Calculated properties

* orthorhombic CGeSi$_4$ (space group Imm2), (010)-oriented surface, 7.2 Å thick: rev-vdW-DF2 E$_{vac}$ − E$_F$ 4.95 eV
* tetragonal CoNiSi$_6$Ti (space group I4mm): PET-OMat-S (machine-learned potential) B$_0$ 138 GPa
* SZn, (10$\bar{1}$0)-oriented slab, thickness ~10 Å, Te replacing the outermost S atoms: PW91 E$_{vac}$ − E$_{VBM}$ 4.24 eV
* PdAu (space group R-3m), Cu substituting for Pd, 1 in 16: PBE near-Fermi-level density of states (DOS, window half-width ≈ 0.4 eV) 0.624 states/eV per atom
* GeSi13 (space group R3m): GFN1-xTB (tight binding) elastic stiffness coefficient c$_{13}$ 45.13 GPa, elastic stiffness coefficient c$_{33}$ 159.1 GPa, elastic stiffness coefficient c$_{44}$ 40.83 GPa
* tetragonal Ag$_2$CaP$_2$ (space group I4/mmm): PBE formation energy -0.40 eV per atom
* monoclinic As$_4$Ga$_3$In$_2$P (space group Cm), neutral gallium vacancy ($\mathrm{V_{Ga}}$) (site 1 of 3), 30-atom supercell, referenced to the pure elements: PBE (remark: doubtful: it includes the strain energy of another functional's geometry) ΔE$_f$ 2.85 eV
* BeCdSn$_{2}$P$_{4}$ (space group I$\bar{4}$), (100) surface plane, 5.7 Å film: PBE surface energy σ 0.59 J m⁻²
* B20 CrSi, (001)-oriented surface, 6.8 Å thick: PBE (remark: doubtful: it includes the strain energy of another functional's geometry) surface energy σ 2.31 J m⁻²
* B2 RuZr (space group Pm$\bar{3}$m), neutral antisite ruthenium on the zirconium sublattice ($\mathrm{Ru_{Zr}}$), cell size N$_{atoms}$ = 32: PBE near-Fermi-level density of states (DOS, window half-width ≈ 0.4 eV) 0.511 states/eV per atom
* tetragonal Mo$_3$W (space group P4/mmm): PET-OMAD-S (machine-learned potential) formation energy 0.00 eV per atom
* H$_2$Ti, (101)-oriented slab, thickness ~8 Å, F replacing the outermost H atoms: LDA E$_{vac}$ − E$_F$ 4.42 eV
* chalcopyrite CuInSe2 (space group I-42d), (110) surface, 6.1 Å film: MACE-MPA-0 (machine-learned potential) surface energy σ 0.33 J m⁻²
* Ti5CN4 (space group I4/m), Mn substituting for Ti (next to 2 C and 4 N), 20% Mn: PBE lattice constant a 6.759 Å, unit cell dimension c 4.207 Å, average distance from the dopant site to its 6 nearest neighbors 2.141 Å, change in cell volume per atom -0.971 %
* monoclinic HfO$_4$Ti (space group C2/m): PBEsol average nearest-neighbor distance around Ti (CN = 6) 1.964 Å
* trigonal C$_5$MoSi$_4$ (space group P3m1): AM05 near-Fermi-level density of states (DOS, window half-width ≈ 0.4 eV) 0.235 states/eV per atom